First-principles data

When Ti on Al's site near the interface of amorphous Al2O3 on amorphous InGaZnO4 (1.3 Å into the amorphous Al2O3 from interface 1) is calculated with TASK (remark: one site in one model; shallow levels aren't counted), the stable charge across the gap of amorphous InGaZnO4 is 1 e. We ran HSE06 hybrid DFT on W in place of Ga near the interface of amorphous SiO$_{2}$ atop amorphous InGaZnO$_{4}$ in model 2 (1.8 Å deep in a-InGaZnO$_{4}$, measured from interface 1) (remark: one site in one model; shallow levels aren't counted; includes a wider rearrangement of the stack) and found that its stable charge across the gap of amorphous InGaZnO4 is 3 e. When W on Ga's site with added H near the interface of amorphous HfO2 on amorphous InGaZnO4 (6.1 Å into the amorphous InGaZnO4 from interface 1) is calculated with HISS (remark: one site in one model; shallow levels aren't counted; includes a wider rearrangement of the stack), the stable charge across the gap of amorphous InGaZnO4 is 4 e.